Calculated properties

Formula, Symmetry, Case, Functional, Remark, Result
Au2BaO4(101) surface, I4_1/a, terminated by half a plane of Au over Ba, r²SCAN, -, filled surface states above valence top 0.41 eV; tensile surface stress averaged over directions 0.8 N/m
mullite-type AlBO4Pb(001) surface, -, "terminated by O over Pb, B, 2 O, O and 2 Al", r²SCAN, -, filled surface states above valence top 1.37 eV; tensile surface stress averaged over directions -0.5 N/m
Ba3Mn2O9Pt(10-11) surface, R-3m, terminated by half a plane of BaO over Ba, r2SCAN+U, -, filled surface states above valence top 0.18 eV; empty surface states below conduction bottom 0.65 eV; tensile surface stress averaged over directions 0.7 N/m
Dy3CuGeS7, P63, "(10-10) surface, ending in half a plane of Cu over 2 S", r²SCAN, 4f levels left out, filled surface states above valence top 0.33 eV; tensile surface stress averaged over directions 0.0 N/m
Ruddlesden-Popper Ba2O4Zr(110) surface, -, terminated by half a plane of O over Ba2ZrO2, r²SCAN, -, filled surface states above valence top 0.16 eV; tensile surface stress averaged over directions 0.4 N/m
Mn3SiO4F2, Pnma, "(210) surface, ending in Mn over F (out of OF), O (out of OF) and MnSiO2", r2SCAN+U, -, filled surface states above valence top 0.17 eV; empty surface states below conduction bottom 0.37 eV; tensile surface stress averaged over directions -0.1 N/m
CuO8P2Ti(10-1) surface, P2_1/m, terminated by 2 O over O, r²SCAN, -, filled surface states above valence top 0.18 eV; tensile surface stress averaged over directions 0.1 N/m
CaAlSiN3 (calcium aluminum silicon nitride), P2_1, "(001)-oriented surface, terminated by 2 N over AlSi", r²SCAN, -, filled surface states above valence top 0.47 eV; empty surface states below conduction bottom 0.19 eV; tensile surface stress averaged over directions -3.0 N/m
Cr2GaO8Rb(001) surface, C2/m, terminated by half a plane of Rb over O, r²SCAN, -, filled surface states above valence top 0.16 eV; tensile surface stress averaged over directions -0.2 N/m
BaMnF4 (barium manganese tetrafluoride), Cmc2_1, "(010)-oriented surface, terminated by F over F and Ba", r2SCAN+U, -, filled surface states above valence top 0.23 eV; tensile surface stress averaged over directions -0.2 N/m
AlCa2O6Ta(10-1) surface, P2_1/c, terminated by 2 O over O, r²SCAN, -, filled surface states above valence top 0.91 eV; tensile surface stress averaged over directions 2.3 N/m
GaLaO6Te(10-11) surface, P-31c, terminated by half a plane of La over O, r²SCAN, -, filled surface states above valence top 0.60 eV; empty surface states below conduction bottom 0.50 eV; tensile surface stress averaged over directions 0.4 N/m
CaCuO7P2(001) surface, P2_1/c, terminated by O over Ca, r²SCAN, -, filled surface states above valence top 0.17 eV; empty surface states below conduction bottom 0.16 eV; tensile surface stress averaged over directions 0.0 N/m
orthorhombic BaF2, Pnma, "(100) surface, ending in F over F and 2 Ba", r²SCAN, -, filled surface states above valence top 0.40 eV; empty surface states below conduction bottom 0.73 eV; tensile surface stress averaged over directions 0.9 N/m
wolframite-type manganese(II) molybdate(110) surface, P2/c, terminated by 2 O over MnMo, r2SCAN+U, -, filled surface states above valence top 0.64 eV; tensile surface stress averaged over directions -0.5 N/m
Ge3Mg2O8(111) surface, C2/m, terminated by O over GeO, r²SCAN, -, filled surface states above valence top 0.48 eV; tensile surface stress averaged over directions -0.4 N/m
SrSeO3, P21/m, "(10-1) surface, ending in Se over 2 O", r²SCAN, -, filled surface states above valence top 0.14 eV; tensile surface stress averaged over directions 0.1 N/m
CoCl2·H2O(010) surface, Pna2_1, terminated by H over O, r2SCAN+U+rVV10, -, filled surface states above valence top 0.15 eV; tensile surface stress averaged over directions 0.1 N/m
CoP2O6, C2/c, "(100) surface, ending in O (out of PO) over half a plane of Co, O, P (out of PO) and O", r2SCAN+U, -, filled surface states above valence top 0.17 eV; empty surface states below conduction bottom 0.35 eV; tensile surface stress averaged over directions 0.6 N/m
AlMgO5P(100) surface, P2_1/c, terminated by Mg over O, r²SCAN, -, filled surface states above valence top 1.14 eV; empty surface states below conduction bottom 0.40 eV; tensile surface stress averaged over directions -0.7 N/m
HfV2O7, Pa-3, "(100) surface, ending in O over V", r²SCAN, -, filled surface states above valence top 0.52 eV; tensile surface stress averaged over directions 0.4 N/m
SrLaCuSe3, Cmcm, "(001) surface, ending in half a plane of SrCuSe over Se", r2SCAN+rVV10, -, filled surface states above valence top 0.52 eV; tensile surface stress averaged over directions -0.1 N/m
Ca2O4Ti(010) surface, Pnma, terminated by half a plane of Ca over O, r²SCAN, -, filled surface states above valence top 0.48 eV; empty surface states below conduction bottom 0.50 eV; tensile surface stress averaged over directions 0.8 N/m
LuO9Ta3(001) surface, P2_1/m, terminated by 2 O over Lu, r²SCAN, -, filled surface states above valence top 0.51 eV; tensile surface stress averaged over directions -2.8 N/m
Al2HgS4(100) surface, I-4, terminated by half a plane of S over half a plane of S and HgAl2, r²SCAN, -, filled surface states above valence top 0.80 eV; tensile surface stress averaged over directions -0.2 N/m
KLiYF5, P21/c, "(100) surface, ending in KF over F", r²SCAN, -, filled surface states above valence top 0.23 eV; tensile surface stress averaged over directions 0.1 N/m
Ba3Ga10GeO20(010) surface, C2/m, terminated by 2 O over 2 Ga, r²SCAN, -, filled surface states above valence top 0.58 eV; empty surface states below conduction bottom 0.13 eV; tensile surface stress averaged over directions -0.9 N/m
zircon-type gadolinium orthovanadate(110) surface, -, terminated by 2 O over GdV, r²SCAN, -, filled surface states above valence top 0.37 eV; tensile surface stress averaged over directions 1.6 N/m
AsNdOZn(101) surface, P4/nmm, terminated by As over ZnO, r²SCAN, 4f levels left out, filled surface states above valence top 0.18 eV; tensile surface stress averaged over directions 1.0 N/m
dysprosium orthoaluminate perovskite(001) surface, -, terminated by 2 O over O, r²SCAN, 4f levels left out, filled surface states above valence top 0.50 eV; empty surface states below conduction bottom 1.80 eV; tensile surface stress averaged over directions 2.7 N/m
B2O6SrZr(0001) surface, R-3, terminated by half a plane of Sr over BO3, r²SCAN, -, filled surface states above valence top 0.28 eV; tensile surface stress averaged over directions -2.8 N/m
In2S3 (indium sulphide), R-3c, "(10-11)-oriented surface, terminated by S over In", r²SCAN, -, filled surface states above valence top 0.34 eV; tensile surface stress averaged over directions 1.3 N/m